DFT results

Be2GaTi3 (P-3m1), (10-10) surface, 3.7 Å film | DFT (PBE) | work function Φ 3.6 eV
NaYAgIn(110) (#99), t_film = 10.3 Å | DFT (PBE) | work function Φ 3.2 eV
PtPd3Ni2Si3 (Amm2), (010) surface, 10.6 Å film | DFT-LDA | work function Φ 4.8 eV
Pt2Si3(0001) (#194), t_film = 18.2 Å | revPBE+SOC | work function Φ 4.2 eV
Co2PAs(010) (#31), t_film = 15.6 Å | DFT (PBEsol) | work function Φ 4.8 eV
CuC2N2S2, two-dimensional crystal | DFT-LDA | work function Φ 5.7 eV
Sb2Se3, neutral Se_Sb center (6-fold site) in a sheet, supercell of 30 atoms | DFT (PBEsol) | work function Φ 4.4 eV
TaAsP(110) (#12), t_film = 12.3 Å | DFT (PBE) | work function Φ 5.0 eV
YNi2B2C (I4/mmm), (100) surface, 7.0 Å film | DFT (PBEsol) | work function Φ 4.2 eV
CsCl-type FeAl(110), t_film = 6.1 Å | r2SCAN meta-GGA (remark: doubtful) | work function Φ 4.6 eV
NbVC(11-20) (#156), t_film = 6.0 Å | WC | work function Φ 3.0 eV
TaWMo2(110) (#225), t_film = 9.0 Å | optB88-vdW | work function Φ 4.8 eV